First-principles data

* pair of neutral In and Sn atoms in vacuum, lowest electronic state found, head-on collision, by centre-of-mass energy: scalar-relativistic LDA (remark: not checked against measurements) distance of closest approach (at 1000 eV) 0.723 Å, distance of closest approach (at 3000 eV) 0.523 Å
* gas-phase dissociative ionization e⁻ + Si(OMe)(OEt) → Si(OMe)⁺ + OEt + 2 e⁻: ωB97M-V//ωB97X-D3(BJ) (remark: not checked against measurements; a structure keeps a stray imaginary mode) thermochemical threshold energy at 0 K 10.80 eV
* fluorine substituting for oxygen in amorphous InGaZnO4 with a low density of 5.24 g/cm³, Fermi level at the conduction band minimum, against ½F2 and ½O2: HSE06 (relaxed in HSE06) (remark: a learned potential made the glass; not checked against measurements; some of its traps are shallow in r2SCAN, and may ionise in a larger cell) standard deviation over sites of the formation energy (charge -1) 0.37 eV
* bare amorphous Al2O3 surface, ligand transfer O* + CCl4 → O-CCl3* + Cl*, which hands Cl to a top Al atom (originally bonded to 3 O), 1.11 nm² cell: transition-state theory on r2SCAN+rVV10 (remark: not checked against measurements; one patch of a glass that a learned potential made) log10 of the rate of crossing the barrier in s⁻¹ (from the gas at 1 Torr, per free site, 150 °C) 2.9, log10 of the rate of crossing the barrier in s⁻¹ (from the gas at 1 Torr, per free site, 250 °C) 2.7, log10 of the rate of crossing the barrier in s⁻¹ (from the gas at 1 Torr, per free site, 350 °C) 2.6, log10 of the rate constant of crossing the barrier in s⁻¹ (from the adsorbed state, 150 °C) 6.8, log10 of the rate constant of crossing the barrier in s⁻¹ (from the adsorbed state, 250 °C) 7.9, log10 of the rate constant of crossing the barrier in s⁻¹ (from the adsorbed state, 350 °C) 8.7
* CrB-type AlZr, r2SCAN structure, axes a < c < b: PBEsol + Boltzmann transport with a constant mean free path (remark: the same calculation in r2SCAN missed its lab check; so anisotropic that a polycrystal's value can lie far from the mean) ordinary weak-field Hall coefficient at 295 K (negative if electron-like) (field along a) 12.1 ×10⁻¹⁰ m³/C, ordinary weak-field Hall coefficient at 295 K (negative if electron-like) (field along b) 1.38 ×10⁻¹⁰ m³/C, ordinary weak-field Hall coefficient at 295 K (negative if electron-like) (field along c) 1.37 ×10⁻¹⁰ m³/C, ordinary weak-field Hall coefficient at 295 K (negative if electron-like) (averaged over directions) 4.95 ×10⁻¹⁰ m³/C
* Mo(110), with half a layer of O in threefold hollows (2×1), C atom (bonded to 2 H, C and Zn) of intact adsorbed ZnEt2, coverage 0.89 per nm²: RPBE ΔSCF on r2SCAN+rVV10 geometries (remark: its lab check passed, but had no case like this; at best metastable, as a reacted form is lower) core-level C 1s binding energy (from the Fermi level, calibrated to one measured line) 283.09 eV
* β-Si3N4(0001) with 6.0 OH and 6.0 NH per nm², reaction O-[C4H12NSi]* + MoO2Cl2 → O-MoOCl2(O[C4H12NSi])* at a full inhibitor layer of bis(dimethylamino)dimethylsilane (bound by SiMe2(NMe2)2 + H* → SiC4H12N* + C2H7N; 2.0 per nm²), 1.50 nm² cell, gas at 10 Pa: transition-state theory on rev-vdW-DF2//r2SCAN+rVV10 (remark: not checked against measurements; from a constrained structure, not a true saddle; the slab has a lower form; with estimated vibrations) log10 of the rate constant of the reaction from the adsorbed state in s⁻¹ (400 °C) -5.1
* polar Pca2₁ phase of Hf0.5Zr0.5O2 with 18.8 cat.% Ge, stress-free, one quasi-random Hf13Zr13Ge6O64 cell, lowest unconstrained path found for polarization reversal in 32 formula units: DFT-LDA (remark: not checked against measurements; the polar phase is strongly distorted) switching barrier 100.9 meV per formula unit
* clean (100)-oriented tungsten surface, one impact of a neutral 8 eV He atom, incident along the normal, on a line that passes 1.46 Å from W at the top and 1.59 Å from W at the top, slab at 0 K, depths below the host's highest atom, negative above it: r2SCAN molecular dynamics (remark: one trajectory, not a mean) kinetic energy of the slab (at 95.2 fs) 0.25 eV
* amorphous In-Ga-Zn-O (In:Ga:Zn = 4:2:3), O atom (bonded to 4 In at 2.19 to 2.28 Å), defect-free, quenched sample 4: r2SCAN meta-GGA (remark: such values missed their lab check; a learned potential made the glass) quadrupole coupling C_Q of ¹⁷O -2.39 MHz, field-gradient asymmetry η 0.10
* hydrogen-terminated silicon (111) with one hydrogen atom on every surface atom, band of the Si-H stretch of SiH bonded to three Si (5 modes per cell) at the reacting site before the step Si-H* + Hf(NEtMe)4 → Si-Hf(NEtMe)3* + HNEtMe, 1.2 nm² cell: DFT (PBEsol) mean length of the stretching bonds 1.509 Å
* Al(Me-amd)(C2H5)2 adsorbed on Al/Co-terminated CoAl(110), Me-amd: N,N'-dimethylacetamidinate: r2SCAN+rVV10//rev-vdW-DF2 (remark: the same calculation in rev-vdW-DF2 missed its lab check; the slab's lower magnetic state isn't used) adsorption energy (negative if bound) -2.20 eV, formation energy (against Al(s), CH4(g), NH3(g) and H2(g)) 4.82 eV